Computed values

Rb2Cu2SeTe [P4mm]; PET-OMAD-S (machine-learned potential); volume 26.1 Å³ per atom
Ti3Ta3Al2C4 [P-3m1], +1.5% shear strain between [1-100] and [0001]; PET-MAD-S 1.6 (machine-learned potential); energy relative to the unstrained cell 1.355 meV/atom; shear stress 2.211 GPa
BiAs₃SeTe₅ [Cm], lattice fixed to that of BiSb₃SeTe₅; DFT (LDA); density of states at the Fermi level 0.109 states/eV per atom
WZrS₄ [P6̄m2], lattice fixed to that of WMoS₄; PBE+D3(BJ); mean distance to the nearest neighbour 2.444 Å; mean distance from the Zr site to its 6 nearest neighbours 2.484 Å
La₄HfTi₃O₁₄ [R3̄m]; r2SCAN0; computed band gap 5.49 eV
Mo₂S₂SeTe [P3m1]; r2SCAN+rVV10; volume 20.5 Å³ per atom
ZnGaAl [R3̄m]; DFT-PBEsol; volume 17.7 Å³ per atom
NiCu₂Zn [P4/mmm]; PET-OMat-S (machine-learned potential) (remark: without LO-TO splitting); highest zone-center phonon frequency 250 cm⁻¹
In2SeS, sheet, -2% biaxial strain in its plane; DFT-PBE; lowest optical phonon at the zone centre (negative if imaginary) 39.77 cm⁻¹
PdAuSn₈ [C222], uniaxially strained by -1.6% along [010]; DFT-PBEsol; lattice constant a 6.508 Å; lattice constant b 11.32 Å; lattice constant c 6.522 Å; density 8.657 g/cm³; mean distance to the nearest neighbour 2.791 Å; shortest distance from Au to its first shell of neighbours 2.846 Å
SiSbAsO₇ [P6₃], under biaxial strain of +2.4% in the (112̄0) plane; DFT-PBE; volume 14.9 Å³ per atom
CdH₂O₂, sheet; PBEsol+U (remark: without LO-TO splitting); highest zone-center phonon frequency 3771 cm⁻¹